First-principles data

tetragonal ScZr₃Sb₂ (space group I4mm) by RPA on RPBE's orbitals, for r2SCAN's lowest face => surface energy in the random phase approximation 1.22 J m⁻²
ε-Fe₃Ge by DFT (r2SCAN) => formation energy -0.04 eV atom⁻¹
ScGaO3 (space group P63cm) by DD-RSH-CAM with spin-orbit coupling => calculated band gap E_g 6.21 eV
monoclinic Ca₂MnIrO₆ (space group P2₁/c), neutral vacancy on the O sublattice, O-rich by DFT (r2SCAN) => formation energy 3.26 eV
rhombohedral Zr₄CN₃ (space group R3̄m) by DFT (PBEsol) => formation energy -1.70 eV atom⁻¹
monoclinic Sc₃Mg₃In₂ (space group Pm) by DFT (r2SCAN) => ρ 4.09 g/cm³, formation energy with respect to competing phases 25 meV atom⁻¹, E_coh per atom 3.06 eV atom⁻¹, total density of states (TDOS) at E_F 0.61 per eV per atom
cubic Ba₆ZrO₈ (space group Fm3̄m) by evGW0 from r2SCAN => minimum direct band gap (evGW0) 4.60 eV
orthorhombic La₂SnO₅ (space group Pnma) by hybrid DFT (HSE06) => calculated band gap E_g 4.51 eV